Simulation summary

Compound & Symmetry & Theory & Remark & Mixing energy relative to Na$_3$PS$_4$ and Na$_3$AsS$_4$ in the P-421c structure [meV per atom] \\
\hline
Na$_6$AsPS$_8$ & P-4 & PET-OMat-S+D3(BJ) (machine-learned potential) & doubtful: the cell and its end members may not have kept one structure & 0.661 \\